Simulation summary

| formula | symmetry | method | result |
|---|---|---|---|
| RaAg2SiS4 | I222 | GGA-PBEsol | V/N 23.1 Å³/atom |
| Hf2CSe | P6_3/mmc | GGA-PBEsol | ΔE_f -1.26 eV per atom |